crystal  symmetry  system  method  result
CoIrGeSi  P21  (001)-oriented surface, 9.4 Å film  DFT-PBEsol  E_vac − EF 4.99 eV
PtPdSi2  Pmn21  -  MACE-MPA-0 (machine-learned potential)  volume per atom 15.0 Å³/atom
ZrGe3O8  P2/m  -  DFT-PBE  volume per atom 10.7 Å³/atom
GeSiO4  P21/c  (001) surface, 9.3 Å film  PBE0@PBE  CBM depth below vacuum 3.66 eV